According to r²SCAN, Cu substituting for Ir at the Σ5 (310)[001] symmetric tilt grain boundary in CsCl-type IrAl (substituting on the most compressed Ir site, one solute atom per 0.85 nm²) (remark: not checked against measurements) has a segregation energy from a substitutional site in bulk IrAl (negative if bound) of 0.13 eV.